## HfO2 (Pca21), In on Hf's site
DFT (r2SCAN) results
distance from the In atom to its nearest neighbour, O (charge +1): 2.03 Å
displacement of the In atom from the lattice site (charge +1): 0.28 Å
distance from the In atom to its nearest neighbour, O (charge 0): 2.13 Å
displacement of the In atom from the lattice site (charge 0): 0.09 Å
distance from the In atom to its nearest neighbour, O (charge -1): 2.08 Å
displacement of the In atom from the lattice site (charge -1): 0.05 Å

## C (carbon) (Fd-3m), [111] tensile test under a steady hydrostatic tensile preload of 2 GPa, otherwise free to deform, stress and strain zeroed after preloading
DFT (r2SCAN) results
true tensile stress (at 1% tensile strain): 11.8 GPa
true tensile stress (at 2.5% tensile strain): 27.9 GPa
true tensile stress (at 5% tensile strain): 50.8 GPa
true tensile stress (at 7.5% tensile strain): 68.2 GPa
true tensile stress (at 10% tensile strain): 80.0 GPa
true tensile stress (at 12.5% tensile strain): 84.5 GPa

## Si dangling bond back-bonded to two Si and one O near the HfO2/Si(001) interface, 0.6 Å into the Si from interface 2, the lower (001) face of Si against HfO2, total charge 0, reaction: Si• + NH3 → Si-NH2 + H
HISS results
remark: one path at one site in one model; the bonds that change differ from those named; the released atom ends up bonded, not free; not checked against measurements
energy of the transition state relative to the neutral dangling bond alone and NH3 in the gas: 0.61 eV
energy of the final state relative to the neutral dangling bond alone and NH3 in the gas: -0.07 eV

## amorphous InGaZnO4 with 6.9 OH per nm², bis(ethylcyclopentadienyl)ruthenium adsorbed on a full inhibitor layer of butanethiol (bound by BuSH + OH* → C4H9S* + H2O; 5.2 per nm²), less one molecule per cell,, 1.16 nm² cell, gas at 10 Pa
transition-state theory on HSE06-D3(BJ)//r2SCAN+rVV10 results
remark: not checked against measurements; one patch of a glass that a learned potential made; the slab has a lower form; with estimated vibrations
log10 of the equilibrium fractional coverage by the intact molecule, ignoring reactions (250 °C): -8.1

## Cu2O(100) with 5.6×10¹⁴ cm⁻² bridging OH (copper native oxide model), reaction C6H6N* + H* → aniline at a full inhibitor layer of aniline (bound by aniline + OH* → C6H6N* + H2O; 4.2 per nm²), cell footprint 1.43 nm²
r2SCAN+rVV10 results
H-N distance at the transition state (a bond that the reaction forms): 1.24 Å
O-H distance at the transition state (a bond that the reaction breaks): 1.29 Å
N-Cu distance at the transition state (a bond that the reaction breaks, shorter of two): 1.98 Å
N-Cu distance at the transition state (a bond that the reaction breaks, longer of two): 3.72 Å
lower bound on the transition state's imaginary frequency: 998 cm-1
zero-point correction to the activation barrier: -0.12 eV

## ZrSi2 (zirconium disilicide) (Cmcm), V_Zr^×, μ_Zr taken from the elemental phase
DFT (r2SCAN) results
remark: not checked against measurements
defect formation energy: 3.7 eV

## gas-phase reaction SiMe2(NMe2)2 + NH3 → SiMe(NH2)(NMe2)2 + CH4
PBE0-D3(BJ) results
magnitude of the transition state's imaginary frequency: 826 cm-1
N-H distance in the transition state (breaking bond): 1.122 Å
Si-C distance in the transition state (breaking bond): 2.486 Å
C-H distance in the transition state (forming bond): 1.627 Å
Si-N distance in the transition state (forming bond): 1.911 Å

## interstitially incorporated Al in amorphous Ta2O5, q = +3, mean over supercells
r2SCAN+rVV10 on r2SCAN geometries results
remark: not checked against measurements; a learned potential made the glass; a lower path may be missing
barrier to migrate 10 Å from its lowest site: 2.78 eV

## Au on N's site in free-standing monolayer h-BN
rev-vdW-DF2 results
most stable charge with Fermi level in mid gap: 0.00 e

## gas-phase ion-pair formation e⁻ + GaEt → Ga⁺ + C2H5⁻ + e⁻
B2GP-PLYP-D3(BJ)//ωB97X-D3(BJ) results
remark: not checked against measurements
thermochemical threshold energy at 0 K: 8.69 eV

## the gas-phase reaction SiF3 → SiF2 + F
a collision-limit estimate on ωB97M-V//PBE0-D3(BJ) results
remark: not checked against measurements
log10 of an upper bound on the high-pressure rate constant in s⁻¹ (200 °C): -28.9
log10 of an upper bound on the high-pressure rate constant in s⁻¹ (300 °C): -21.0
log10 of an upper bound on the high-pressure rate constant in s⁻¹ (400 °C): -15.3

## reaction Ru(cymene)(chd)* + O* → Ru(cyclo[C(CH(CH3)2)CHCHC(CH2)CHCH])(chd)* + OH* on Ru(0001), chd: 1,3-cyclohexadiene, cymene: p-cymene
rev-vdW-DF2 results
C-H distance in the transition state (breaking bond): 1.42 Å
H-O distance in the transition state (forming bond): 1.40 Å
magnitude of the transition state's imaginary frequency (rigid slab): 1394 cm-1
net Bader charge on the adsorbate in the transition state: -0.85 e
zero-point correction to the forward barrier: -0.15 eV

## AlN (aluminum nitride) (P63mc), PKA on the N sublattice, wurtzite, coordinated by 4 Al, 192-atom supercell at 0 K, recoil direction about 3° from [000-1] and 3° from the direction to a bonded neighbor, impact parameter 0.1 Å with the Al atom 1.9 Å ahead, single trajectory at a recoil energy of 117 eV
DFT (r2SCAN) results
remark: not checked against measurements
potential energy over the perfect crystal's (at the trajectory's highest frame): 79.09 eV

## wurtzite gallium nitride, Cr_Ga, charge +1, spin 1, about C3v symmetry, nucleus: Ga with 4 N at 1.94 to 1.95 Å, 5.52 Å from the atom with the most spin, mean of 3 alike
r2SCAN on HSE06 geometries results
remark: the isotropic part lacks core polarization; in a test radical the isotropic part was over 25% off the all-electron value
isotropic ⁶⁹Ga hyperfine coupling a: 1.23 MHz
axial ⁶⁹Ga hyperfine coupling b (A∥ = a + 2b): 0.12 MHz

## the reaction Al(N(CH3)2)3* + IrF6* → Al(N(CH3)2)3F* + IrF5* on Al/Ir-terminated IrAl(110)
harmonic transition-state theory on optB88-vdW//rev-vdW-DF2 results
remark: the same calculation in rev-vdW-DF2 missed its lab check on barriers; the surface itself rearranges; only an estimate, as no saddle converged
log10 of the forward rate constant in s⁻¹ (200 °C, per site at unit coverages): 12.1
log10 of the forward rate constant in s⁻¹ (300 °C, per site at unit coverages): 12.0
log10 of the forward rate constant in s⁻¹ (400 °C, per site at unit coverages): 12.0

## hydrogenated amorphous silicon carbide (SiC:H) with 42% H (modelled as Si40C44H60), reaction Si-Si + NH3 → Si-NH2 + H-Si of one molecule with one Si-Si bond, at one 2.33 Å bond picked as typical, with the attacked Si bonded to 1 H, 1 C and 2 Si, and the leaving Si to 3 C and 1 Si at angles of 99°, 103° and 114° to the bond
r2SCAN+rVV10 results
remark: not checked against measurements; the glass is a bond-switching model; other bonds change too
energy of the molecule beside the bond before it reacts (relative to the free gas and the empty glass): 1.06 eV

## an O vacancy in amorphous In-Ga-Zn oxide (In:Ga:Zn = 1:2:1), mean over sites
HISS results
remark: a learned potential made the glass; not checked against measurements
transition level below conduction band (+2/0): 0.49 eV
transition level below conduction band (+2/0, after any downhill hop at each charge): 0.16 eV
transition level below conduction band (+2/0, with both charges kept at one site): 0.60 eV

## 180° (110) domain wall of tetragonal PbTiO3, equibiaxial strain of +1% transverse to the polar axis
LDA on r2SCAN+rVV10 geometries results
remark: not checked against measurements; may not be converged with the cell's length
barrier for the whole wall to move one step: 55.9 mJ/m²

## CH2NH2 on the Si-terminated C49-TiSi2(021) surface (a < c < b)
rev-vdW-DF2 results
shortest bond from adsorbate C to surface Si: 1.92 Å
shortest bond from adsorbate N to surface Ti: 2.27 Å
C-H bond length within the adsorbate: 1.10 Å
C-N bond length within the adsorbate: 1.48 Å
N-H bond length within the adsorbate: 1.03 Å

## reaction of the F⁻ anion with SiF3–OSi(OSiH3)3 (model compound for SiO2) that cleaves the Si–O linkage in water, with 3 extra explicit water molecules and 1 M etchant, via an associative route
ωB97M-V/SMD//B3LYP-D4 results
remark: this method missed its lab check
electronic energy of the fourth transition state relative to the separated reactants (Si-O breaks): -94.1 kJ/mol
electronic energy of the product complex relative to the separated reactants: -114.5 kJ/mol

## wurtzite Al0.67Sc0.33N(0001) film sandwiched between two Al(111) electrodes under short-circuit boundary conditions, 8 cation planes thick, ordered alloy with zigzag chains of the rarer cation, fcc Al strained to fit the film, abrupt single-domain model, with 1/3 H added for each outermost cation at its top interface, polarized toward the top interface, planes counted from the interface that the polarization points away from
r2SCAN+rVV10 results
remark: not checked against measurements; an electrode reconstructed
out-of-plane polar cation-anion offset in cation plane 7: 0.50 Å
out-of-plane polar cation-anion offset in cation plane 8: 0.53 Å

## interstitially incorporated Al in amorphous Ga2O3, charge state +3, ground-state site in each structural model, averaged over models
DFT (r2SCAN) results
remark: a learned potential made the glass
Bader charge of Al: 2.58 e
net spin moment: 0 μB

## Si2ON2 (Cmc21), interstitial B
r2SCAN with HSE06 band edges results
remark: a lower state may be missing
highest stable charge: 3 e

## clean NiAl(110), surface Ni atom (bonded to 6 Al and 4 Ni, and to Al of the adsorbate; 0.2 Å below the adsorbate-free surface's top heavy atom) beside intact adsorbed AlMeCl2, adsorbed at an areal density of 1.08/nm²
PBEsol ΔSCF on r2SCAN+rVV10 geometries results
remark: its lab check passed, but had no case like this
core-level Ni 2p3/2 binding energy (from the Fermi level, calibrated to one measured line): 853.12 eV
core-level Ni 2p3/2 binding-energy shift (relative to the substrate's own line): 0.25 eV

## SiCl3I* → SiCl3* + I* step on the Si-terminated PtSi(011) slab (axes b < a < c)
optB88-vdW//rev-vdW-DF2 results
remark: the same calculation in rev-vdW-DF2 missed its lab check
activation barrier from the adsorbed reactant: 0.45 eV
energy of the transition state relative to the gas-phase reactant: -0.15 eV

## lone palladium adatom on suspended monolayer 1H-MoTe2 with one oxygen dopant replacing an Te atom of the upper face, adsorption minimum, atom coming from beneath the sheet
r2SCAN+rVV10 results
Bader charge of Pd: -0.18 e
Hirshfeld moment of Pd: 0.00 μB
net spin moment: 0 μB
shortest Pd-Te distance: 2.53 Å
shortest Pd-Mo distance: 3.01 Å

## the gas-phase dissociation CF3OO⁺ (in loosely held pieces) → CF3O + O⁺, parent molecule: trifluoromethylperoxyl radical
ωB97M-V//ωB97X-D3(BJ) results
remark: not checked against measurements; unsure, as CCSD(T) disagrees
dissociation energy at 0 K: 6.02 eV

## an O vacancy with added S near the interface of amorphous Al2O3 on amorphous In3GaZn2O8, 0.4 Å into the amorphous In3GaZn2O8 from interface 1
HISS results
remark: one site in one model; the glass itself may hold the carrier; the passivant doesn't stay bonded at the defect; includes a wider rearrangement of the stack; an unsure charge correction; the same calculation in HSE06 missed its lab check
transition level above valence band of amorphous In3GaZn2O8 (+4/+2): 2.58 eV
transition level above valence band of amorphous In3GaZn2O8 (+4/0): 2.57 eV

## densified form of amorphous SiO2, one CH4 molecule, most stable site in a single supercell, center 2.97 Å from the nearest unperturbed host atom, shortest guest–host distance d(H–O) = 2.52 Å
rev-vdW-DF2 on r2SCAN+rVV10 geometries results
remark: not checked against measurements; the glass is a bond-switching model
solution energy (from the free gas, negative if bound): -0.11 eV

## 4H-silicon carbide (P63mc), C_i–N_i pair, 4H polytype, charge 0, spin 1/2, about C1 symmetry, nucleus: Si with 4 C at 1.85 to 1.90 Å, 2.76 Å from the atom with the most spin
hybrid DFT (HSE06) results
remark: this charge is never the stable one; the isotropic part lacks core polarization
isotropic ²⁹Si hyperfine coupling a: -113 MHz
axial ²⁹Si hyperfine coupling b (A∥ = a + 2b): -7.50 MHz

## the gas-phase reaction W(iPr)Cl5 → WCl5 + iPr
a collision-limit estimate on PBE0-D3(BJ) results
remark: not checked against measurements; spin-orbit coupling is treated only roughly
log10 of an upper bound on the high-pressure rate constant in s⁻¹ (200 °C): 11.9

## HF2⁻-induced Si–O scission of Si(NH2)3-OSiH3 (SiON cluster model) in water, with 3 extra explicit water molecules and 1 M etchant, via an associative route
PBE0-D3(BJ)/SMD//B3LYP-D4 results
remark: this method missed its lab check; probably overstates the barrier, as another protonated group would leave first
Gibbs energy barrier at 25 °C (largest rise from the reactants or any minimum reached first): 79.7 kJ/mol
log10 of the Eyring rate per bond in s⁻¹ (25 °C, 1 mol/L of etchant): -1.2